First-principles data

crystal, space group, system, method, cubic forces at classical thermal displacements percent of harmonic, four phonon percent of heat carrying phonons scattering, tunnelling percent of conductivity
NbMnO₄, #12, at 600 K, r²SCAN+U, 22, 10, 17